Computed values

HSE gives a neutral vacancy on the Se sublattice (V_{Se}) (site 1 of 5) in a sheet of Se10Sn4Ti (supercell of 30 atoms) a calculated widest band gap in the vicinity of the Fermi level of 0.882 eV and a calculated HOMO-LUMO gap of 0.882 eV. r²SCAN+D3(BJ) gives ordered InP0.25As0.75 (space group P2221) a calculated widest band gap in the vicinity of the Fermi level of 0.300 eV and a calculated HOMO-LUMO gap of 0.300 eV. HISS gives a neutral vacancy on the P sublattice (V_{P}) (site 2 of 5) in ordered In0.375Ga0.625P (space group Amm2) (supercell of 32 atoms) (remark: doubtful: the moment doesn't fit the electron count, so bands are partly filled on this k-mesh) a calculated widest band gap in the vicinity of the Fermi level of 0.956 eV, a calculated HOMO-LUMO gap of 0.000 eV, a net spin magnetization integrated over the cell of 0.751 μB and a maximum site-projected spin moment of 0.088 μB. r²SCAN predicts that CdSe7Zn6 (space group R3m) has a calculated widest band gap in the vicinity of the Fermi level of 1.433 eV and a calculated HOMO-LUMO gap of 1.433 eV.